Simulation summary

Q: What does DFT (r2SCAN) give for amorphous Si25Se54S21 (remark: a learned potential made the glass)?
A: The DC dielectric constant is 5.65.

Task: estimate the r2SCAN+rVV10 result for amorphous Si70Al30 oxide (remark: a learned potential made the glass).
Answer: dens. 2.410 g/cm3, Young's modulus 78.0 GPa, average cation coordination 4.02, average bond distance 1.657 Å and formation energy -3.00 eV atom⁻¹

Task: estimate the r2SCAN+rVV10 result for amorphous Zr0.41Si0.28Hf0.23Ta0.08O2.04 (remark: a learned potential made the glass).
Answer: dens. 5.600 g/cm3, Young's modulus 106 GPa, average cation coordination 5.54, average bond distance 2.003 Å and formation energy -3.40 eV atom⁻¹

Task: estimate the r2SCAN with HSE06's shift result for amorphous Hf0.57La0.32Si0.11O1.84 (remark: a learned potential made the glass).
Answer: computed optical band gap (Tauc) 5.65 eV and n(633 nm) 1.987

Task: estimate the r2SCAN+rVV10 result for amorphous Te0.72Ge0.15Sb0.13 (remark: a learned potential made the glass).
Answer: dens. 5.630 g/cm3, Young's modulus 21.4 GPa, average CN 2.61 and formation energy 0.0501 eV atom⁻¹

Task: estimate the r2SCAN with HSE06's shift result for amorphous Se0.56Sb0.31As0.13 (remark: a learned potential made the glass; this method failed a lab check: Tauc gap, between like materials).
Answer: computed optical band gap (Tauc) 1.26 eV

Q: What does r2SCAN+rVV10 give for amorphous S0.55Te0.28As0.17 (remark: a learned potential made the glass)?
A: The Young's modulus is 15.2 GPa, the average CN is 2.25 and the formation energy is 0.0560 eV atom⁻¹.

Task: estimate the r2SCAN with HSE06's shift result for amorphous Te0.44As0.29Ge0.27 (remark: a learned potential made the glass; this method failed a lab check: Tauc gap, between like materials).
Answer: computed optical band gap (Tauc) 0.602 eV

Task: estimate the DFT (r2SCAN) result for amorphous Ta0.6Hf0.31Al0.09O2.25 (remark: a learned potential made the glass).
Answer: DC dielectric constant 17.4

Q: What does r2SCAN+rVV10 give for amorphous Hf0.65Te0.35Ox (remark: a learned potential made the glass)?
A: The dens. is 7.671 g/cm3, the Young's modulus is 96.6 GPa, the average cation coordination is 5.67, the average bond distance is 2.077 Å and the formation energy is -2.80 eV atom⁻¹.

Task: estimate the r2SCAN+rVV10 result for amorphous Te0.42Se0.29Ge0.16Ag0.13 (remark: a learned potential made the glass).
Answer: dens. 5.676 g/cm3, Young's modulus 24.0 GPa, average CN 3.12, average bond distance 2.670 Å and formation energy -0.0186 eV atom⁻¹

Q: What does r2SCAN+rVV10 give for amorphous Ge44Te45Se11 (remark: a learned potential made the glass)?
A: The dens. is 5.310 g/cm3, the Young's modulus is 25.8 GPa, the average CN is 2.87, the average bond distance is 2.651 Å and the formation energy is 0.0160 eV atom⁻¹.